| formula | symmetry | method | result |
|---|---|---|---|
| orthorhombic intermetallic SrInGa3 | No. 63 | DFT-r2SCAN | plasma frequency 4.32 eV; rms Fermi velocity 7.47 ×10⁵ m/s; resistivity times mean free path 21.1 ×10⁻¹⁶ Ω m²; lowest plasma frequency 2.33 eV; highest plasma frequency 5.05 eV; resistivity times mean free path along best axis 15.7 ×10⁻¹⁶ Ω m² |
| orthorhombic scandium silicide (ScSi2) | No. 63 | DFT-r2SCAN | electrons per atom (filled shells, Sc 3d) 2.1; band centre from the Fermi level (filled shells, Sc 3d) -2.03 eV; electrons per atom (filled shells, Si 3p) 2.8; band centre from the Fermi level (filled shells, Si 3p) -3.23 eV |
| orthorhombic Rb2MgBrCl3 | No. 71 | r2SCAN+rVV10 | energy above hull 40 meV/atom; cohesive energy 3.45 eV/atom; density 3.02 g/cm³ |
| trigonal BiGeTe3 | No. 162 | r2SCAN+rVV10 shifted to the HSE06 gap | refractive index at long wavelengths 3.92; electronic permittivity 15.4; refractive index at 589 nm 5.11; birefringence at long wavelengths 0.174; birefringence at 589 nm 1.026; onset of direct absorption at 1 per μm 1.12 eV |